First-principles data

When orthorhombic AsTaF8 (Cmmm, No. 65) is calculated with PBE+D3(BJ), the computed band gap Eg is 2.8 eV.
We ran MACE-MPA-0 (machine-learned potential) on FeMn2Ni3 (P4mm) and found that its lowest q = 0 optical phonon frequency ν_opt (minus sign if imaginary) is 99.83 1/cm.
When monoclinic BaHgPb (C2/m, No. 12) (+4.5% biaxial (001) strain at constant perpendicular cell length) is calculated with DFT-r2SCAN, the average in-plane stress (tensile positive) is 2.818 GPa.
When Ti2VCN2 (C2/m) (-1% biaxial strain in the (100) plane) is calculated with DFT-PBEsol, the DOS within ~0.4 eV of EF is 0.427 states/eV per atom, the strain energy per atom is 3.490 meV/atom and the average in-plane stress (tensile positive) is -6.152 GPa.